compound & functional & remark & d$_{TS}$(Mo-O), breaking bond [angstrom] & TS imaginary mode frequency with a frozen slab (absolute value) [cm^-1] & q$_{Bader}$(ads) at the TS [e] & ΔZPE‡ (forward) [eV] \\
\hline
reaction MoCp(CO)2(NO)* → MoCp(CO)2* + NO* on Mo(110) & rev-vdW-DF2 & an earlier saddle may be higher; it probably has a faster way to split & 2.92 & 98 & -3.00 & -0.02 \\
the reaction Mo(NH)(OH)Cl2* → Mo(NH)Cl2* + OH* on Mo/N-terminated β-Mo2N(001) & rev-vdW-DF2 & the program warned about an electronic state & 3.16 & 166 & -1.40 & -0.04 \\